Calculated properties

formula  symmetry  system  functional  ¹⁷O hyperfine coupling (Axx + Ayy + Azz)/3 [MHz]  anisotropic ¹⁷O hyperfine coupling constant b (A∥ = a + 2b) [MHz]  e²qQ/h for ¹⁷O [MHz]  asymmetry parameter η  ∫(ρ↑ − ρ↓) dV over the atom's Voronoi cell [electrons]  spin-up minus spin-down s occupation in the atom's PAW sphere [electrons]
monoclinic HfO2  P21/c  Ba on Hf's site next to N on O's site, charge +2, spin 1/2, on the O site with 3 Hf at a mean 2.08 Å, about C1 symmetry, nucleus: O with 1 N at 1.34 Å, 2 Hf at 2.11 to 2.53 Å and 1 Ba at 2.46 Å, 1.34 Å from the atom with the most spin  HSE06 hybrid DFT  -13.6  -26.4  -12.6  0.44  0.139  0.002